Calculated properties

Crystal	System	Theory	Remark	¹³C Fermi contact term a [MHz]	Dipolar part of the ¹³C hyperfine interaction, (A∥ − A_iso)/2 [MHz]	Voronoi atomic spin population ρ [electrons]
cubic diamond (carbon)	Mg at a substitutional site next to S at a substitutional site, charge -1, spin 1/2, about Cs symmetry, nucleus: C with 4 C at 1.54 to 1.55 Å, 3.07 Å from the atom with the most spin	DD-PBE0 on HSE06 geometries	this charge is never the stable one; probably depends on the cell's size	35.4	0.86	0.010
zinc-blende carborundum	C-on-Si antisite defect next to O substituting for C, 3C polytype, charge +1, spin 1/2, about C3v symmetry, nucleus: C with 4 Si at 1.88 to 1.89 Å, 5.13 Å from the atom with the most spin	DD-PBE0 on HSE06 geometries	-	9.14	0.13	0.002